Simulation summary

1. Rh2AgZn3 (#123): r²SCAN main component Vzz of the EFG tensor at Rh 0.88 ×10²¹ V/m², rhodium electric field gradient (EFG) asymmetry parameter 0.00, main component Vzz of the EFG tensor at Ag -7.28 ×10²¹ V/m², silver electric field gradient (EFG) asymmetry parameter 0.00